First-principles data

## VRh6Ga in P4/mmm, Ir substituting for Rh (next to 8 Rh and 4 V), 1 in 24
r2SCAN+rVV10 results
substitution energy: -0.16 eV

## La2Au3Zn6 in P31m, neutral Au-on-La antisite, 33-atom cell, from the pure elements
PET-OMat-S (machine-learned potential) results
formation enthalpy: 2.29 eV

## LiAlH4 in I41/a, (001) surface, 13.0 Å film
r2SCAN results
conduction band minimum below the vacuum level: 2.03 eV

## chalcopyrite CdSnSb₂
LDA results
bulk modulus K: 46 GPa

## AlNbCN (112̄0) in P3m1, 6.4 Å film
PBEsol results
calculated E_g: 0.17 eV

## CaInClBr₂ (110) in Cmcm, 12.2 Å film
HSE06 results
conduction band minimum below the vacuum level: 2.63 eV

## chalcopyrite CuAlS2 in I-42d, Pd substituting for Al, 1 in 8
optB88-vdW results
remark: doubtful: the moment doesn't fit the electron count, so bands are partly filled on this k-mesh
total magnetization of the cell: 1.585 Bohr magnetons
maximum site-projected spin moment: 0.454 Bohr magnetons

## Sc₄As₃Se in Cmmm, Te at the Se position (TeSe), 1 in 4
r2SCAN+D3(BJ)-ATM results
D(E) averaged from about 0.4 eV below to about 0.4 eV above E_F: 0.263 states/eV per atom